formula	space group	theory	computed minimum direct energy gap [eV]
CsIrPoO<sub>6</sub>	Imma	DFT-HSE06	0.37